- CuCoSeTe, sheet, on the lattice of FeCoSeTe: revPBE DOS within ~0.2 eV of EF 0.856 states/eV per atom, spin polarization near EF -44.68 %, largest local magnetic moment (spin contribution) 1.711 μ_B
- AlB3As4 [No. 215], (001) plane strained biaxially by -4.5%: rSCAN (remark: doubtful: it includes the strain energy of another functional's geometry) energy difference ΔE with respect to the unstrained lattice 57.47 meV per atom